Computed values

We ran r²SCAN on the recoil ejection of SiCl from the surface of Cl-passivated 2×1 Si(100) surface with each dimer atom capped by a single Cl (25° off-normal (outward) kick at a random open azimuth on the entire SiCl unit, its Si 1.94 Å under the highest atom and 3-fold Si-Si bonded to the surface, 1.18 nm² surface cell at 0 K) and found that its ⟨d(Si-Si)⟩ to the surface before the kick is 2.38 Å, its intra-group Si-Cl bond length in the unkicked structure is 2.06 Å and its pre-recoil total Bader charge of the fragment is -0.06 e.